Calculated properties

Q: What does r2SCAN ΔSCF give for an O atom (bonded to 2 Hf at 2.10 to 2.11 Å and 2 Mo at 2.12 to 2.18 Å; 2.6 Å from the defect's centre; 1.7 Å into the monoclinic HfO2(010) from the electrode's outer plane) at interstitial O (1.5 Å outside the electrode's outer plane) in a stack of monoclinic HfO2(010) between Mo(110) electrodes with 5.6 more O per nm² (remark: atoms' shifts narrowly missed their lab check; one small model of the interface)?
A: The O 1s core-level shift relative to the same atom in the defect-free structure is -0.13 eV.

Q: What does HSE06 ΔSCF give for an O atom (bonded to 2 Si at 1.60 to 1.68 Å with an angle of 124°; 3.2 Å from the defect's centre; 4.3 Å into the amorphous SiO2 from the interface) at a Si dangling bond (backed by two O and one Si) with added O (charge -1; 1.8 Å into the amorphous SiO2 from the interface) in a stack of SiO2 on Si(110) (remark: atoms' shifts narrowly missed their lab check; one small model of the interface)?
A: The O 1s XPS peak shift toward higher binding energy from the average position inside the amorphous SiO$_{2}$ before the defect is introduced is -1.49 eV.

Q: What does PBEsol ΔSCF on HSE06 geometries give for an O atom (bonded to 1 H at 0.97 Å and 1 In at 2.09 Å with an angle of 106°; bonded to the added H; 2.6 Å into the amorphous InGa3Zn2O8 from the interface) at a Ga vacancy with added 3 H (charge 0; 2.5 Å into the amorphous InGa3Zn2O8 from the interface) in a stack of amorphous HfO2 on amorphous InGa3Zn2O8 (remark: atoms' shifts narrowly missed their lab check; one small model of the interface)?
A: The O 1s core-level shift relative to the same atom in the defect-free structure is 0.69 eV, the ΔE$_{B}$^initial(O 1s) vs. the same atom without the defect is 0.15 eV and the final-state term of ΔE$_{B}$(O 1s) relative to the same atom in the defect-free model is 0.54 eV.

Q: What does r2SCAN ΔSCF give for an O atom (neighbours Ga at 1.91 Å (which has 6 O), Ga at 1.98 Å (5 O), In at 2.05 Å (5 O), In at 2.55 Å (6 O); 2.38 Å from the defect) at an O vacancy holding one H (charge -1; as H on metal; the missing O was bonded to 2 In and 1 Ga; nearest metals Ga at 1.9 Å, In at 2.1 Å, In at 2.3 Å, In at 3.2 Å and Ga at 3.3 Å) in amorphous In-Ga oxide (In:Ga = 2:1) (remark: not checked against measurements; a learned potential made the glass; metals trap two of the electrons, and in HSE06 such forms are almost never as stable as charge +1; without the cell's charged background, about 0.2 eV higher per unit of positive charge)?
A: The XPS chemical shift ΔE$_{b}$ of the O 1s level relative to its mean in the defect-free film is -0.11 eV.

Q: What does LAK ΔSCF on r2SCAN geometries give for an O atom (neighbours Ga at 1.95 Å (which has 4 O), Ga at 1.98 Å (5 O), Ga at 2.01 Å (5 O), Ga at 2.27 Å (5 O); 3.87 Å from the defect) at an O vacancy (charge +2; the missing O was bonded to 1 In and 2 Ga; nearest metals Ga at 2.4 Å, Ga at 2.6 Å, In at 2.6 Å, In at 3.0 Å and Ga at 3.1 Å) in amorphous indium-gallium oxide (1:5 In:Ga) (remark: not checked against measurements; a learned potential made the glass; includes a lasting rearrangement of the glass; without the cell's charged background, about 0.2 eV higher per unit of positive charge)?
A: The XPS chemical shift ΔE$_{b}$ of the O 1s level relative to its mean in the defect-free film is -0.07 eV.

Q: What does HSE06 ΔSCF on r2SCAN geometries give for an O atom (neighbours Ga at 1.88 Å (which has 4 O), Ga at 1.90 Å (3 O), Zn at 2.03 Å (4 O), Ga at 2.21 Å (5 O); 2.71 Å from the defect) at interstitial H (charge -1; as H on metal; nearest metals Ga at 1.5 Å, Ga at 2.7 Å, Ga at 2.8 Å, Ga at 3.2 Å and Zn at 3.4 Å) in amorphous gallium-zinc oxide (5:1 Ga:Zn) (remark: not checked against measurements; a learned potential made the glass; usually not the lowest form at this charge; without the cell's charged background, about 0.2 eV higher per unit of positive charge)?
A: The XPS chemical shift ΔE$_{b}$ of the O 1s level relative to its mean in the defect-free film is 0.56 eV.

Task: estimate the HSE06 ΔSCF result for an O atom (bonded to 1 Si at 1.60 Å and 1 Hf at 2.00 Å with an angle of 129°; 8.1 Å from the defect's centre; 0.9 Å into the amorphous SiO2 from the other interface) at interstitial H (charge -1; 4.7 Å into the amorphous SiO2 from the interface) in a stack of monoclinic HfO$_{2}$(001) slab supported on non-crystalline SiO$_{2}$ (remark: atoms' shifts narrowly missed their lab check; one small model of the interface; includes this model's interface dipole).
Answer: O 1s XPS peak shift on the binding-energy scale, measured from the mean position inside the defect-free monoclinic-phase HfO$_{2}$ -0.13 eV

Q: What does r2SCAN ΔSCF give for an O atom (neighbours Zn at 2.04 Å (which has 4 O), In at 2.07 Å (5 O), In at 2.16 Å (6 O), In at 2.52 Å (6 O); 2.38 Å from the defect) at an O vacancy (charge +2; the missing O was bonded to 4 In; nearest metals In at 2.4 Å, In at 2.4 Å, In at 2.5 Å, In at 2.6 Å and Zn at 3.7 Å) in amorphous indium-zinc oxide (5:1 In:Zn) (remark: not checked against measurements; a learned potential made the glass; without the cell's charged background, about 0.2 eV higher per unit of positive charge)?
A: The XPS chemical shift ΔE$_{b}$ of the O 1s level relative to its mean in the defect-free film is 0.04 eV.

Q: What does PBEsol ΔSCF on r2SCAN geometries give for the $\mathrm{Li_{i}}$–$\mathrm{V_{Hf}}$ pair in monoclinic HfO$_{2}$ (charge -1, atom: O with 1 O at 1.49 Å, 1 Li at 2.09 Å and 1 Hf at 2.15 Å, 2.1 Å from the defect) (remark: such values missed their lab check)?
A: The O 1s core-level shift relative to the same site in the perfect crystal is 1.48 eV and the O 1s core-level binding energy shift relative to the average over O sites in the perfect crystal is 1.24 eV.

Task: estimate the PBEsol ΔSCF on r2SCAN geometries result for the $\mathrm{Ta_{Zr}}$–$\mathrm{Cl_{O}}$ pair in baddeleyite (ZrO$_{2}$) (charge -2, on the O site with 3 Zr at 2.05 to 2.16 Å, atom: O with 3 Zr at 2.04 to 2.34 Å and 1 Ta at 2.18 Å, 2.2 Å from the defect) (remark: such values missed their lab check).
Answer: O 1s core-level shift relative to the same site in the perfect crystal -0.56 eV and O 1s core-level binding energy shift relative to the average over O sites in the perfect crystal -0.33 eV

Task: estimate the HSE06 ΔSCF on r2SCAN geometries result for the $\mathrm{Mg_{Hf}}$–$\mathrm{C_{O}}$ pair in hafnium zirconium oxide HfZrO$_{4}$ in Pc, #7 (polar orthorhombic phase, Hf and Zr in alternate (001) planes, charge -2, on the O site with 2 Hf at 2.04 to 2.14 Å and 1 Zr at 2.17 Å, atom: O with 1 C at 1.53 Å, 1 Mg at 2.03 Å, 1 Zr at 2.10 Å and 1 Hf at 2.73 Å, 1.5 Å from the defect) (remark: such values missed their lab check).
Answer: O 1s core-level shift relative to the same site in the perfect crystal 0.52 eV and O 1s core-level binding energy shift relative to the average over O sites in the perfect crystal 0.28 eV

Task: estimate the HSE06 ΔSCF on HSE06+D3(BJ) geometries result for an O atom (bonded to 2 Al at 1.68 to 1.72 Å with an angle of 116°; 0.0 Å from the defect's centre; 1.5 Å into the amorphous Al2O3 from the interface) at an O dangling bond (backed by two Al) (charge -1; 1.5 Å into the amorphous Al2O3 from the interface) in a stack of a-Al$_{2}$O$_{3}$ on monolayer WSe$_{2}$ (remark: atoms' shifts narrowly missed their lab check; one small model of the interface).
Answer: O 1s XPS peak shift toward higher binding energy from the average position inside the amorphous Al$_{2}$O$_{3}$ before the defect is introduced -1.91 eV